First-principles data

Calculations on the (10-10) AgScSe2 surface (space group P-3m1) (film thickness 10.0 Å) with DFT (r2SCAN) yield a surface energy of 0.59 J/m².
Calculations on the (11-20) surface of CsEuS2 (space group R-3m) (4.1 Å film) with SCAN+rVV10 (remark: doubtful: it includes the strain energy of another functional's geometry) yield a surface energy of 0.53 J/m².